amorphous In-Ga oxide (In:Ga = 1:5), defect-free, quenched sample 4 by r²SCAN ΔSCF (remark: such values missed their lab check; a learned potential made the glass) -> change in the mean binding-energy difference O 1s less In 3d (relative to crystalline In2O3) 0.24 eV, change in the mean binding-energy difference O 1s less Ga 2p (relative to crystalline β-Ga2O3) -0.18 eV